First-principles data

transition-state theory on r2SCAN+rVV10 run on bare TiN(100) slab, reaction [C4H9O3P]H* + Ru(EtCp)2 → [C4H9O3P]Ru(EtCp)* + EtCpH (Ru(EtCp)2 = bis(ethylcyclopentadienyl)ruthenium) at a full inhibitor layer of butylphosphonic acid (bound by BuPO3H2 → PC4H10O3* + ½ H2; 5.6 per nm²), in-plane cell area 1.78 nm², pressure of the gas 10 Pa (remark: not checked against measurements; from a constrained structure, not a true saddle; with estimated vibrations) finished: log10 of the reaction probability at 250 °C = -89.1
transition-state theory on rev-vdW-DF2//r2SCAN+rVV10 run on native copper oxide modeled as Cu₂O(100) with 5.6 bridging OH nm⁻², reaction Ru(PhEt)(Et-chd) → Ru(PhEt)* + Et-chd (Ru(PhEt)(Et-chd) = (1-ethyl-1,4-cyclohexadiene)(ethylbenzene)ruthenium), in-plane cell area 1.43 nm², pressure of the gas 10 Pa (remark: this method missed its lab check on sticking probabilities; a higher saddle may lie on the way; a lower path may exist; with estimated vibrations) finished: log10 of the reaction probability at 250 °C = -22.6